| Compound | Space group | System | Functional | Remark | Result |
|---|---|---|---|---|---|
| Ge | Fd-3m | tensile loading in the [110] direction, uniaxial stress state | r²SCAN | - | minimum phonon frequency over q-points commensurate with a small supercell at a tensile strain of 17.5% (excluding acoustic modes at Γ, imaginary given as negative) 1.95 THz |
| Ir | Fm-3m | relaxed (111)[11-2] shear, constant hydrostatic P = 4 GPa, stress and strain measured from the pressurized state | r²SCAN | past the first instability in r2SCAN | min. phonon freq. (12.2% shear strain, small-supercell q-points, excl. Γ acoustic modes, imaginary if < 0) -1.32 THz |